First-principles data

formula, system, functional, remark, result
(110)-oriented silicon in which every top surface atom carries one H atom, "etch step (*Si)(*SiH)2SiCl + HCl(g) → (*Si)(*SiH)SiCl2 + *SiH2 (HCl breaking the Si-Si chain bond), 1.25 nm² supercell", transition-state theory on HSE06-D3(BJ)//r2SCAN+rVV10, r2SCAN+rVV10 missed its lab check on barriers, decadic logarithm of the barrier-crossing frequency per vacant site in s⁻¹ from the gas at 1 Torr and 25 °C -29.6; decadic logarithm of the barrier-crossing frequency per vacant site in s⁻¹ from the gas at 1 Torr and 250 °C -15.6; decadic logarithm of the barrier-crossing frequency per vacant site in s⁻¹ from the gas at 1 Torr and 600 °C -8.0; log10 of the rate constant in s⁻¹ for reaction from the adsorbed state at 25 °C -23.8; log10 of the rate constant in s⁻¹ for reaction from the adsorbed state at 250 °C -8.5
single-silanol-terminated (101) surface of α-cristobalite SiO₂ with a hydroxyl density of 4.9 nm⁻², "etch step (*O)3SiF + PF3(g) → (*O)2SiF2 + *OPF2 (PF3 breaking the Si-O back bond), 1.63 nm² supercell", transition-state theory on rev-vdW-DF2//r2SCAN+rVV10, r2SCAN+rVV10 missed its lab check on barriers, decadic logarithm of the barrier-crossing frequency per vacant site in s⁻¹ from the gas at 1 Torr and 25 °C -27.7; decadic logarithm of the barrier-crossing frequency per vacant site in s⁻¹ from the gas at 1 Torr and 250 °C -15.4; decadic logarithm of the barrier-crossing frequency per vacant site in s⁻¹ from the gas at 1 Torr and 600 °C -8.6; log10 of the rate constant in s⁻¹ for reaction from the adsorbed state at 25 °C -20.6; log10 of the rate constant in s⁻¹ for reaction from the adsorbed state at 250 °C -6.9; log10 of the rate constant in s⁻¹ for reaction from the adsorbed state at 600 °C 0.5